Crystal & Space group & Functional & Remark & Result \\
\hline
ZnS (110) [F-43m] on Cu3TaS4 (110) [P-43m] & - & r2SCAN+rVV10 with HSE06 band edges & - & valence band offset ΔE_v (positive if lower in the substrate) -0.873 eV; conduction band offset ΔE_c (positive if lower in the substrate) -0.316 eV \\
1L-SrFI/1L-MoTe2 & - & r2SCAN+rVV10 & - & interfacial binding energy (E_b) 11.8 meV/Å²; vdW gap width 3.92 angstrom; interface dipole (ID) -0.0937 eV \\
ScTaO4 (11-1) [P2/c] on BiPO4 (10-10) [P3121] & - & r2SCAN+rVV10 & - & shortest nearest-neighbour distance across the interface 2.04 angstrom \\
Bi2Te2S (0001) [R-3m] on WSe2 (0001) [P63/mmc] & - & r2SCAN+rVV10 with HSE06 band edges & - & valence band offset ΔE_v (positive if lower in the substrate) -0.285 eV; conduction band offset ΔE_c (positive if lower in the substrate) -1.47 eV \\
PtCoO2 (11-20) [R-3m] on Si2N2O (010) [Cmc21], fit 2 & - & r2SCAN+rVV10 & - & shortest nearest-neighbour distance across the interface 1.69 angstrom; dipole-induced potential shift at the interface -1.08 eV \\
Fm-3m MgS(100) on I41/a CaMoO4(001) & - & r2SCAN+rVV10 with HSE06 band edges & - & valence band offset ΔE_v (positive if lower in the substrate) 2.65 eV; conduction band offset ΔE_c (positive if lower in the substrate) 1.67 eV \\
OsAs2 (010) [Pnnm] on InGaN2 (100) [Pmc21] [wurtzite (11-20)] & - & r2SCAN+rVV10 & - & interfacial work of separation 1.77 J/m2; shortest nearest-neighbour distance across the interface 1.84 angstrom; dipole-induced potential shift at the interface -0.226 eV \\
monoclinic rubidium tantalate & - & r2SCAN & - & ΔE_f -2.85 eV/atom \\
cadmium in copper at 800 K & - & r2SCAN & - & ΔG_seg (bulk → GB) -0.477 eV; E_seg at the most stable site -0.812 eV; lattice volume expansion per solute atom 8.48 Å^3 \\
SrSe (100) [Fm-3m] on La2O2Se (01-11) [P-3m1] & - & r2SCAN+rVV10 with HSE06 band edges & - & valence band offset ΔE_v (positive if lower in the substrate) -0.0429 eV; conduction band offset ΔE_c (positive if lower in the substrate) -0.364 eV \\
tetragonal CaPbF4 & P4/mmm & G0W0 with spin-orbit coupling & - & calculated energy gap 6.91 eV \\
β-In0.25Ga1.75O3/β-Ga2O3 on β-Al1.5In0.5O3(001) & - & a dielectric-dependent hybrid + spin-orbit coupling & - & conduction band offset ΔE_c (positive if lower in the first layer) 0.164 eV; calculated energy gap of the first layer 4.86 eV; calculated energy gap of the second layer 5.04 eV \\
SnSe2 on Bi2Se3 & - & r2SCAN+rVV10 & - & interfacial binding energy (E_b) 13.2 meV/Å²; vdW gap width 3.45 angstrom; interface dipole (ID) -0.00683 eV \\
Ti (0001) [P63/mmc] on HfO2 (110) [Fm-3m] & - & r2SCAN+rVV10 & this method failed a lab check: work of separation & interfacial work of separation 2.67 J/m2 \\
CuSe2 (001) [Pnnm] on Cu3PSe4 (110) [Pmn21] & - & r2SCAN+rVV10 & this method failed a lab check: work of separation & interfacial work of separation 0.549 J/m2 \\
ZrSi in contact with CdS (0001) & - & r2SCAN with HSE06 band edges & this method failed a lab check: a barrier's change between two contacts on one III–V crystal; this method failed a lab check: a barrier's change between two nitrides or other such compounds on Si or Ge & electron Schottky barrier -0.0462 eV; hole Schottky barrier 2.21 eV \\